{"compound": "the reaction Ti(CH3)2Cp2* → Ti(cyclo[CCHCHCHCH])(CH3)2(Cp)* + H* on Si-terminated C54-TiSi2(111) precovered with 8.8 Cl per nm²", "system": "1.82 nm² cell", "method": "rev-vdW-DF2", "remark": "this method missed its lab check on clean surfaces' barriers; the barrier may be far too high, as the path may not begin at the reactant's lowest pose; the surface itself rearranges; counts from the reactant's rearranged layer; the top may be too high, as its layer is in a higher form than the reactant's; may include a further rebuilding of the surface", "transition-state energy relative to the gas-phase reactant [eV]": 2.03}
{"compound": "dissociation step *Al(CH3)3 → *Al(CH3)2 + *CH3 on Br/Mo(321) with 6.3 Br atoms per nm² already on the surface", "system": "A = 1.11 nm²", "method": "r²SCAN+rVV10//rev-vdW-DF2", "remark": "the same calculation in rev-vdW-DF2 missed its lab check on clean surfaces' barriers", "transition-state energy relative to the gas-phase reactant [eV]": -0.80}
{"compound": "elementary reaction AlCpCl2* → AlCl2* + (Cp)* at the Al/Ru-terminated (110) face of RuAl", "method": "optB88-vdW//rev-vdW-DF2", "remark": "the same calculation in rev-vdW-DF2 missed its lab check", "transition-state energy relative to the gas-phase reactant [eV]": -2.84}
{"compound": "breakup of surface-bound (CH3)2NNH2 into adsorbed N(CH3)2 and NH2 fragments on the (0001) face of ruthenium already carrying 2.0 CH2CHCHCH2 per square nanometer", "system": "A = 1.02 nm²", "method": "RPBE//rev-vdW-DF2", "remark": "any barrier to entering the layer is left out", "transition-state energy relative to the gas-phase reactant [eV]": 0.53}
{"compound": "reaction chd* → cyclo[CH2CHCHCHCHCH]* + H* on Ir(111) precovered with 1.9 hfac per nm²", "system": "1.61 nm² cell, chd: 1,3-cyclohexadiene, hfac: hexafluoroacetylacetonate", "method": "optB88-vdW//rev-vdW-DF2", "remark": "the same calculation in rev-vdW-DF2 missed its lab check on clean surfaces' barriers; any barrier to entering the layer is left out", "transition-state energy relative to the gas-phase reactant [eV]": -1.96}
{"compound": "reaction RhCp(CO)2* → RhCp(CO)* + CO* on Rh(100)", "method": "optB88-vdW//rev-vdW-DF2", "remark": "the same calculation in rev-vdW-DF2 missed its lab check", "transition-state energy relative to the gas-phase reactant [eV]": -3.81}
{"compound": "reaction HCl* → Cl* + H* on Si-terminated IrSi(011) (axes b < a < c) precovered with 8.9 Cl per nm²", "system": "A = 1.57 nm²", "method": "r²SCAN+rVV10//rev-vdW-DF2", "remark": "the same calculation in rev-vdW-DF2 missed its lab check on clean surfaces' barriers; any barrier to entering the layer is left out", "transition-state energy relative to the gas-phase reactant [eV]": -0.16}
{"compound": "the reaction MoBr4* → MoBr3* + Br* on Si-terminated tetragonal MoSi2(112) precovered with 16.9 Si per nm²", "system": "1.24 nm² cell", "method": "optB88-vdW//rev-vdW-DF2", "remark": "the same calculation in rev-vdW-DF2 missed its lab check on clean surfaces' barriers; the layer has a lower arrangement that the search missed; the saddle has no imaginary mode on a rigid slab; the surface itself rearranges; counts from the reactant's rearranged layer", "transition-state energy relative to the gas-phase reactant [eV]": -2.95}
{"compound": "the reaction Hf(N(CH3)2)3(Cp)* → Hf(N(CH3)2)2(Cp)* + N(CH3)2* on Si-terminated HfSi(210) (axes b < c < a)", "method": "RPBE//rev-vdW-DF2", "remark": "DFT didn't follow the whole path", "transition-state energy relative to the gas-phase reactant [eV]": 1.17}
{"compound": "SiH3Cl* → SiH3* + Cl* on the Ni-terminated (100) surface of δ-Ni2Si (b < a < c setting) with 2.9 CH2CHCH2/nm² preadsorbed", "system": "A = 1.05 nm²", "method": "r²SCAN+rVV10//rev-vdW-DF2", "remark": "the same calculation in rev-vdW-DF2 missed its lab check on clean surfaces' barriers; the barrier may be too high, as the path starts above the reactants' lowest state; the layer rearranges into a higher form than its reference, and a lower one may exist; the barrier may be too low, as DFT didn't follow the whole path", "transition-state energy relative to the gas-phase reactant [eV]": -0.36, "transition-state destabilisation relative to the clean surface, both energies referenced to the gas (positive = less stable) [eV]": 1.15}